r2SCAN predicts that CuZn5 in Cm has an electrons per atom (filled shells, Cu 3d) of 9.8, a band centre from the Fermi level (filled shells, Cu 3d) of -3.48 eV, an electrons per atom (filled shells, Zn 3d) of 10 and a band centre from the Fermi level (filled shells, Zn 3d) of -8.05 eV.

r²SCAN+U predicts that Na2CoU2(C2O4)6·4H2O in P-1 has a mean Bader basin volume (Na) of 9.4 Å³, a mean Bader basin volume (Co) of 9.5 Å³, a mean Bader basin volume (U) of 15.7 Å³, a mean Bader basin volume (H) of 1.8 Å³, a mean Bader basin volume (C) of 4.9 Å³ and a mean Bader basin volume (O) of 15.5 Å³.

r2SCAN gives Au3Pd2Sc3 in P-62m a unscreened plasma energy of free electrons of 3.56 eV, a least unscreened plasma energy over polarisations of 3.16 eV, a lowest plasmon of 11.00 eV, a plasmonic quality −ε1/ε2 at 633 nm of 0.13, a sunlight absorbed by an opaque piece of 42 % and a daylight through a 10 nm film of 30 %.

r²SCAN+rVV10 gives C12H17NO4 in P-1 an electrons per atom (filled shells, C 2p) of 2.7, a band centre from the valence band top (filled shells, C 2p) of -5.28 eV, an electrons per atom (filled shells, H 1s) of 0.6, a band centre from the valence band top (filled shells, H 1s) of -5.76 eV, an electrons per atom (filled shells, O 2p) of 4.7 and a band centre from the valence band top (filled shells, O 2p) of -3.84 eV.

r2SCAN gives Rh3SmSi2 in P6/mmm an electrons per atom (filled shells, Sm 5d) of 2.0, a band centre from the Fermi level (filled shells, Sm 5d) of -2.88 eV, an electrons per atom (filled shells, Rh 4d) of 8.4, a band centre from the Fermi level (filled shells, Rh 4d) of -3.17 eV, an electrons per atom (filled shells, Si 3p) of 2.7 and a band centre from the Fermi level (filled shells, Si 3p) of -4.29 eV.

r²SCAN+rVV10 gives PtRb2SeS in Imm2 a bulk over shear modulus of 1.98, a longitudinal sound speed of 3.30 km/s, a transverse sound speed of 1.81 km/s, a mean sound speed of 2.02 km/s, a Debye temperature of 200 K and a minimum lattice thermal conductivity of 0.43 W/(m K).

r2SCAN gives WMgO4 in I4_1/amd a formation energy of -2.52 eV per atom. When WMgO4 (P2/c) is measured, the formation enthalpy is -1515.1 kJ/mol (298 K).

r²SCAN+U predicts that FeSr2GeO6 in Fm-3m has a site moments (Fe) of 3.61 μB.

r2SCAN predicts that RhScY in P-62m has a bulk modulus of 87 GPa.

r2SCAN gives Pd2CaAs2 in P4/nmm a plasma frequency of 4.19 eV, a rms Fermi velocity of 5.81 ×10⁵ m/s, a resistivity times mean free path of 17.5 ×10⁻¹⁶ Ω m², a lowest plasma frequency of 3.52 eV, a highest plasma frequency of 4.49 eV and a resistivity times mean free path along best axis of 14.8 ×10⁻¹⁶ Ω m².

r2SCAN gives Mg3RhPt2 in P4/mmm a unscreened plasma energy of free electrons of 5.22 eV, a least unscreened plasma energy over polarisations of 5.04 eV, a lowest plasmon of 15.57 eV, a plasmonic quality −ε1/ε2 at 633 nm of 1.0, a sunlight absorbed by an opaque piece of 29 % and a daylight through a 10 nm film of 31 %.

r2SCAN predicts that RuK2O4 in Pnma has a mean Bader charge (K) of 0.88 e, a mean Bader charge (Ru) of 2.05 e and a mean Bader charge (O) of -0.95 e.

r2SCAN predicts that AlSc3O in P6_3/mmc has an absorption of a small sphere in water (400 to 700 nm) of 19 μm²/μm³ and an absorption of a small sphere in water (700 to 1350 nm) of 6.4 μm²/μm³.

r2SCAN gives CsCl-type CaO (remark: elastically unstable) an elastic constant (C11) of 392 GPa, an elastic constant (C12) of -12.8 GPa and an elastic constant (C44) of -5.3 GPa.

r2SCAN predicts that the 197Au Mössbauer parameters of AuCuRhMg in F-43m has a quadrupole splitting (Au) of 0.00 mm/s.

r2SCAN gives CuTiZr in P4/mmm a permittivity at 633 nm (ε1) of -4.7 and a permittivity at 633 nm (ε2) of 27.